Simulation summary

| compound | space group | case | functional | result |
|---|---|---|---|---|
| ScInGa2O6 | R3 | -0.75% biaxial strain in the (0001) plane | DFT (PBEsol) | V/N 10.8 Å³/atom |
| Ta₃W₂Pt₅ | No. 123 | under biaxial strain of -2.25% in the (001) plane, other dimensions fixed | PBE+rVV10L | calculated energy band gap 0.00 eV |